r2SCAN+rVV10 predicts that monoclinic KLiInCl5 in C2/c has a band centre from the valence band top (filled shells, Cl 3p) of -1.08 eV.